First-principles data

Task: estimate the LAK result for L10 PtZn (space group P4/mmm) (r2SCAN structure).
Answer: ballistic conductance per area (across the (001) plane) 0.848 ×10¹⁵ S/m², ballistic conductance per area (across the (100) plane) 0.664 ×10¹⁵ S/m², ballistic conductance per area (across the (110) plane) 0.613 ×10¹⁵ S/m², ballistic conductance per area (across the (101) plane) 0.721 ×10¹⁵ S/m² and ballistic conductance per area (across the (111) plane) 0.679 ×10¹⁵ S/m²

Task: estimate the G0W0@r2SCAN + r2SCAN relaxation energies result for Al at an interstitial site (Al_i) in Si2CN4 (space group Aea2) (remark: a lower state may be missing; the host's gap may be too narrow; not converged with the cell's size; not checked against measurements).
Answer: transition level above valence band (+1/0) 3.32 eV and transition level above valence band (0/-1) 3.90 eV

Q: What does rev-vdW-DF2 give for an adlayer of SiCl on Ru/Si-terminated CsCl-type RuSi(110) (0.97 nm² cell) (remark: not checked against measurements)?
A: The mean formation energy per adsorbate (1.0 per nm², against SiH4(g), HCl(g) and H2(g)) is -1.56 eV, the mean formation energy per adsorbate (3.1 per nm², against SiH4(g), HCl(g) and H2(g)) is -1.56 eV, the mean formation energy per adsorbate (4.1 per nm², against SiH4(g), HCl(g) and H2(g)) is -1.55 eV, the mean formation energy per adsorbate (5.1 per nm², against SiH4(g), HCl(g) and H2(g)) is -1.53 eV, the mean formation energy per adsorbate (6.2 per nm², against SiH4(g), HCl(g) and H2(g)) is -1.51 eV and the mean formation energy per adsorbate (7.2 per nm², against SiH4(g), HCl(g) and H2(g)) is -1.47 eV.

Q: What does transition-state theory on HSE06-D3(BJ)//r2SCAN+rVV10 give for the reaction O-H* + Hf(OtBu)4 → O-Hf(OtBu)3* + tBuOH (Hf(OtBu)4 = tetrakis(tert-butoxo)hafnium) at a full inhibitor layer of acetic acid (bound by AcOH + OH* → C2H3O2* + H2O; 6.7 per nm²), less one molecule per cell, on amorphous HfO2 with 6.7×10¹⁴ OH/cm² (1.19 nm² cell, gas at 10 Pa) (remark: not checked against measurements; a higher saddle may lie on the way; a surface atom is drawn up, over an unknown barrier; an unconfirmed saddle; crowded by its periodic images; one patch of a glass that a learned potential made; with estimated vibrations)?
A: The log10 of the net rate per site in s⁻¹, ignoring competing reactions (150 °C) is -10.1, the log10 of the net rate per site in s⁻¹, ignoring competing reactions (250 °C) is -9.2 and the log10 of the net rate per site in s⁻¹, ignoring competing reactions (350 °C) is -8.6.

Q: What does LAK on r2SCAN geometries give for an In atom (with a share of the trapped electrons; neighbours O at 2.10, 2.17, 2.19 and 2.23 Å; nearest metal In at 2.88 Å; 3.65 Å from the defect) at interstitial H (charge -1; as a hydroxyl; nearest metals Zn at 2.3 Å, Zn at 2.3 Å, Zn at 2.4 Å, Zn at 2.5 Å and Zn at 2.7 Å) in amorphous In-Zn oxide (In:Zn = 1:3) (remark: such values missed their lab check, which had only other elements; a learned potential made the glass; it may ionize in a larger cell; metals trap two of the electrons, and in HSE06 such forms are almost never as stable as charge +1; includes a lasting rearrangement of the glass)?
A: The quadrupole coupling C_Q of ¹¹⁵In is 167 MHz and the field-gradient asymmetry η is 0.79.

Task: estimate the LDA result for polar orthorhombic (Pca21) HfO2 with Gd on 12.5% of the cation sites, Ti on 6.25% of the cation sites and compensating vacancies on 3.12% of the O sites (stress-free, one quasi-random Hf26Gd4Ti2O62 cell, single domain, axis 1 the long one and 3 along the polarization as counted from fluorite) (remark: not checked against measurements; the polar phase is strongly distorted).
Answer: elastic constant C44 79 GPa, elastic constant C55 71 GPa and elastic constant C66 93 GPa

Task: estimate the HSE06 on r2SCAN+rVV10 geometries result for 4L-WS2 (AbA/CaC/AcA/CaC) (sites lettered from the bottom, anions in capitals) (remark: not checked against measurements).
Answer: mean electrostatic potential at layer 2's atoms minus layer 1's (from the bottom) 54.3 mV, mean electrostatic potential at layer 3's atoms minus layer 2's (from the bottom) -0.1 mV and mean electrostatic potential at layer 4's atoms minus layer 3's (from the bottom) -6.1 mV

Task: estimate the r2SCAN molecular dynamics result for one impact of a neutral 6.8 eV Xe atom on adsorbate-free Pt(111) (incident at 45° from the normal, on a line that passes 0.89 Å from Pt at the top and 1.11 Å from Pt at the top, slab at 0 K, depths below the host's highest atom, negative above it) (remark: one trajectory, not a mean).
Answer: gain in potential energy (at 357.9 fs) 1.24 eV

Q: What does r2SCAN+rVV10//rev-vdW-DF2 give for the dissociation step *CH3C(C)NC → *CH3CC + *CN on the (111) facet of Ni (remark: not checked against measurements)?
A: The reaction energy (each species adsorbed separately) is -0.30 eV.

Q: What does PBEsol ΔSCF on r2SCAN geometries give for S on O's site next to Sn on Zn's site in wurtzite ZnO (space group P63mc) (charge +2, atom: S with 3 Zn at 2.28 to 2.29 Å and 1 Sn at 2.41 Å, part of the defect) (remark: such values missed their lab check, which had only other elements)?
A: The core-level S 2p binding-energy shift (relative to S on O's site at charge 0) is 1.26 eV.

Q: What does PBEsol give for the band of the rock of SiH3 bonded to Ge (2 modes per cell) at the reacting site after the step SiH4(g) → SiH3* + H* (at two bonded surface atoms (bare Ge and bare Ge)) on otherwise H-terminated Ge(110) (1.4 nm² cell) (remark: not checked against measurements; the product may have lower forms)?
A: The infrared intensity (per cell, field normal to the surface) is 1.3 km/mol.

Q: What does transition-state theory with Eckart tunneling on r2SCAN-D4//ωB97X-D3(BJ) give for the gas-phase reaction MoOCl4 + SiH(OSiH3)3 → MoH(O)Cl3 + SiCl(OSiH3)3 (second reactant: a molecular model of a hydride; surface modeled: silica) (remark: not checked against measurements; part of the path wasn't followed, so the barrier may be higher)?
A: The log10 of the rate constant in cm³ molecule⁻¹ s⁻¹ (100 °C, high-pressure limit) is -25.4, the log10 of the rate constant in cm³ molecule⁻¹ s⁻¹ (200 °C, high-pressure limit) is -23.5, the log10 of the rate constant in cm³ molecule⁻¹ s⁻¹ (300 °C, high-pressure limit) is -22.1 and the log10 of the rate constant in cm³ molecule⁻¹ s⁻¹ (400 °C, high-pressure limit) is -21.2.

Q: What does ωB97M-V/C-PCM//B3LYP-D4 give for aqueous Hf–N bond cleavage by H2O2 (O–O bond intact) in the Hf(OH)3-NH2 cluster model of an oxidized hafnium nitride surface (3 further explicit waters, etchant at 1 mol/L, a path on which the metal first binds the new group) (remark: this method missed its lab check; includes the metal's uptake of water; the metal may hold too few waters)?
A: The Gibbs energy of the reactant complex relative to the separated reactants (25 °C) is -173.5 kJ/mol, the Gibbs energy of the first transition state relative to the separated reactants (Hf-O forms, 25 °C) is -124.3 kJ/mol, the Gibbs energy of the first intermediate relative to the separated reactants (with the bond whole and a new group other than water on the metal, 25 °C) is -155.6 kJ/mol, the Gibbs energy of the second transition state relative to the separated reactants (2 H transfers, 25 °C) is -129.8 kJ/mol, the Gibbs energy of the second intermediate relative to the separated reactants (with the bond whole and a new group other than water on the metal, 25 °C) is -175.0 kJ/mol and the Gibbs energy of the third transition state relative to the separated reactants (Hf-O forms and 2 H transfers, 25 °C) is -152.9 kJ/mol.

Q: What does r2SCAN give for an O atom (bonded to 2 Ga and 2 Zn; to 1 Ga and 2 Zn without the defect; 2.61 Å from the defect) at an O vacancy holding one H (charge +1; as H on metal; the missing O was bonded to 2 Ga and 2 Zn; nearest metals Zn at 1.7 Å, Ga at 1.7 Å, Ga at 2.3 Å, Zn at 2.6 Å and Zn at 3.6 Å) in InGaZnO4 with an amorphous structure (remark: not checked against measurements; a learned potential made the glass; without the cell's charged background, about 0.2 eV higher per unit of positive charge; with the core hole its sign may differ)?
A: The initial-state O 1s binding-energy shift (relative to its element's mean in the defect-free film) is 0.50 eV and the initial-state O 1s binding-energy shift (relative to the same atom without the defect) is 0.13 eV.

Q: What does harmonic transition-state theory on RPBE//rev-vdW-DF2 give for the reaction Ni(acac)2* → Ni(CH3C(O)CC(CH3)O)(acac)* + H* on Al/Ni-terminated NiAl(110) precovered with 1.2 acac per nm² (1.64 nm² cell, acac: acetylacetonate) (remark: any barrier to entering the layer is left out; may be too fast, as any rise to the separated fragments isn't counted)?
A: The log10 of the reaction probability per collision from the gas (300 °C, if the layer doesn't block it) is -29.9.

Task: estimate the transition-state theory on ωB97M-V//r2SCAN+rVV10 result for the reaction C5H13O3Si* + H2O → C5H14O3Si + OH* at a full inhibitor layer of trimethoxy(propyl)silane (bound by Si(nPr)(OMe)3 + H* → SiC5H13O2* + CH4O; 1.6 per nm²) on amorphous Ta2O5 with 4.7×10¹⁴ OH/cm² (1.27 nm² cell, gas at 10 Pa) (remark: r2SCAN+rVV10 missed its lab check on layers' densities and losses; one patch of a glass that a learned potential made; the slab has a lower form).
Answer: Arrhenius activation energy of the reaction from the adsorbed state (250 °C) 1.14 eV, log10 of the rate constant of the reaction from the adsorbed state in s⁻¹ (250 °C) 0.9, log10 of the reverse rate constant in s⁻¹ (250 °C) 5.4, Arrhenius activation energy of desorption of the gaseous product (250 °C) 1.42 eV, log10 of the rate constant of desorption of the gaseous product in s⁻¹ (250 °C) 6.4 and log10 of the reaction probability per collision (250 °C) -10.9